Computed values

formula	case	method	remark	result
bare (110) face of molybdenum	reaction [C6H6N]* + Si(OH)(OtBu)3 → OH* + [C6H6N]Si(OtBu)3* (Si(OH)(OtBu)3 = tris(tert-butoxy)(hydroxy)silane) at a full inhibitor layer of aniline (bound by aniline → C6H6N* + ½ H2; 2.6 per nm²), less one molecule per cell,, surface cell area 1.54 nm², p = 10 Pa	transition-state theory on optB88-vdW//r2SCAN+rVV10	not checked against measurements; the product can fall back, so it assumes a further step that takes 1 s; with estimated vibrations	log10 of the net rate per site in s⁻¹ at 150 °C, ignoring competing reactions -3.3; log10 of the net rate per site in s⁻¹ at 250 °C, ignoring competing reactions -2.8; log10 of the net rate per site in s⁻¹ at 350 °C, ignoring competing reactions -4.9
bare (0001) face of ruthenium	reaction Ru(EtCp)2 → C14H17Ru* + H* (by C-H scission; Ru(EtCp)2 = bis(ethylcyclopentadienyl)ruthenium) at a full inhibitor layer of 1-octanethiol (bound by OctSH → C8H17S* + ½ H2; 5.7 per nm²), surface cell area 1.57 nm², p = 10 Pa	transition-state theory on rev-vdW-DF2//r2SCAN+rVV10	not checked against measurements; from a constrained structure, not a true saddle; the final products' energy is unknown; the inhibitors move aside, over an unknown barrier; with estimated vibrations	log10 of the net rate per site in s⁻¹ at 150 °C, ignoring competing reactions -100.3; log10 of the net rate per site in s⁻¹ at 250 °C, ignoring competing reactions -81.4; log10 of the net rate per site in s⁻¹ at 350 °C, ignoring competing reactions -68.6
amorphous MoO$_3$, OH coverage 4.1 nm⁻² (native MoOx model)	reaction Hf(MeCp)2Me2 → HfC13H17* + CH3* (Hf(MeCp)2Me2 = dimethylbis(methylcyclopentadienyl)hafnium), surface cell area 1.46 nm², p = 10 Pa	transition-state theory on optB88-vdW//r2SCAN+rVV10	r2SCAN+rVV10 missed its lab check on sticking probabilities; a higher saddle may lie on the way; a spin crossing wasn't calculated; its electronic state is in doubt; one patch of a glass that a learned potential made; the path was followed in a higher electronic state; the product isn't quite the equation's; with estimated vibrations	log10 of the net rate per site in s⁻¹ at 150 °C, ignoring competing reactions 1.3; log10 of the net rate per site in s⁻¹ at 250 °C, ignoring competing reactions 0.8; log10 of the net rate per site in s⁻¹ at 350 °C, ignoring competing reactions 0.4; log10 of the net rate per site in s⁻¹ at 450 °C, ignoring competing reactions -0.1
Al$_2$O$_3$ (amorphous, 7.2 surface F per nm²)	reaction Ru(EtCp)2 → Ru(EtCp)* + EtCp* (Ru(EtCp)2 = bis(ethylcyclopentadienyl)ruthenium), surface cell area 1.11 nm², p = 10 Pa	transition-state theory on optB88-vdW//r2SCAN+rVV10	r2SCAN+rVV10 missed its lab check on sticking probabilities; an unconfirmed saddle; crowded by its periodic images; one patch of a glass that a learned potential made; the product can fall back, so it assumes a further step that takes 1 s; the saddle may be that of another motion; the slab has a lower form; with estimated vibrations	log10 of the net rate per site in s⁻¹ at 150 °C, ignoring competing reactions -35.6; log10 of the net rate per site in s⁻¹ at 250 °C, ignoring competing reactions -29.9; log10 of the net rate per site in s⁻¹ at 350 °C, ignoring competing reactions -27.3; log10 of the net rate per site in s⁻¹ at 450 °C, ignoring competing reactions -25.4
non-crystalline SiO$_2$ with 4.1 surface OH groups per square nanometer	reaction C7H5O2* + H* → PhCOOH at a full inhibitor layer of benzoic acid (bound by PhCOOH + OH* → C7H5O2* + H2O; 3.4 per nm²), A = 1.45 nm² per cell	transition-state theory on HSE06-D3(BJ)//r2SCAN+rVV10	r2SCAN+rVV10 missed its lab check on layers' densities and losses; an unconfirmed saddle; one patch of a glass that a learned potential made; the loss may only thin the layer; the slab has a lower form; with estimated vibrations	log10 of the net rate per site in s⁻¹ at 150 °C, ignoring competing reactions -2.2; log10 of the net rate per site in s⁻¹ at 250 °C, ignoring competing reactions 1.8; log10 of the net rate per site in s⁻¹ at 350 °C, ignoring competing reactions 4.4; log10 of the net rate per site in s⁻¹ at 450 °C, ignoring competing reactions 6.1
bare TiN(100)	reaction Mo(CO)6 → Mo(CO)5* + CO* at a full inhibitor layer of methanesulfonic acid (bound by MeSO3H → CH3SO3* + ½ H2; 5.6 per nm²), less one molecule per cell,, 1.78 nm² cell, gas at 10 Pa	transition-state theory on rev-vdW-DF2//r2SCAN+rVV10	not checked against measurements; a surface atom is drawn up, over an unknown barrier; from a constrained structure, not a true saddle; its electronic state is in doubt; the final products' energy is unknown; with estimated vibrations	log10 of the net rate per site in s⁻¹ at 150 °C, ignoring competing reactions -48.5; log10 of the net rate per site in s⁻¹ at 250 °C, ignoring competing reactions -39.6; log10 of the net rate per site in s⁻¹ at 350 °C, ignoring competing reactions -33.6
OH-terminated wz-CoO(0001), 5.7 bridge-bonded OH per nm², a model for cobalt's native oxide	reaction [C6H6N]* + Ru(tmm)(CO)3 → [C6H6N]Ru(tmm)(CO)2* + CO (Ru(tmm)(CO)3 = tricarbonyl(trimethylenemethane)ruthenium) at a full inhibitor layer of aniline (bound by aniline + OH* → C6H6N* + H2O; 3.6 per nm²), surface cell area 1.40 nm², p = 10 Pa	transition-state theory on optB88-vdW//r2SCAN+rVV10	not checked against measurements; from a constrained structure, not a true saddle; the final products' energy is unknown; this method nearly closes the oxide's gap; with estimated vibrations	log10 of the net rate per site in s⁻¹ at 150 °C, ignoring competing reactions -40.6; log10 of the net rate per site in s⁻¹ at 250 °C, ignoring competing reactions -32.9; log10 of the net rate per site in s⁻¹ at 350 °C, ignoring competing reactions -27.7
bare TaN(100) (cubic, distorted)	reaction Mo(PhEt)2 → C16H19Mo* + H* (by C-H scission, with the H going to the surface's N; Mo(PhEt)2 = bis(ethylbenzene)molybdenum), surface cell area 1.54 nm², p = 10 Pa	transition-state theory on optB88-vdW//r2SCAN+rVV10	r2SCAN+rVV10 missed its lab check on sticking probabilities; a higher saddle may lie on the way; a structure isn't fully relaxed; its electronic state is in doubt; the adsorbed molecule has a nearly broken bond; the ideal slab's distortion is peculiar to this cell; the product can fall back, so it assumes a further step that takes 1 s; with estimated vibrations	log10 of the net rate per site in s⁻¹ at 150 °C, ignoring competing reactions 0.8; log10 of the net rate per site in s⁻¹ at 250 °C, ignoring competing reactions -0.5; log10 of the net rate per site in s⁻¹ at 350 °C, ignoring competing reactions -2.7; log10 of the net rate per site in s⁻¹ at 450 °C, ignoring competing reactions -4.3